Calculated properties

formula	system	method	result
second transition state in the aqueous cleavage of the Ge-O bond of Ge(OH)3-OSi(OH)3 (a cluster model of SiGe's oxide) by HF with H3O⁺	3 further explicit waters, etchant at 1 mol/L, its parts already together, associative path; at this point: H transfer	B3LYP-D4/C-PCM	distance between the central Ge and the leaving O 1.947 Å; imaginary frequency magnitude 490 cm^-1
gaseous Ge(dmamp)⁺	singlet, cation of: (1-dimethylamino-2-methyl-2-propoxo)germanium	ωB97X-D3(BJ)	internuclear separation R(Ge–O) 1.735 Å; internuclear separation R(Ge–N) 2.090 Å; N–Ge–O angle 86 °